Crystal & Symmetry & Method & ε′(633 nm) & ε2 at 633 nm \\
\hline
Ag-Au-Ga compound AgAuGa & P-6m2, #187 & r2SCAN & -19 & 21 \\
Fe-Zn-Al compound Fe5ZnAl2 & I4/mmm, #139 & r2SCAN & -4.3 & 14 \\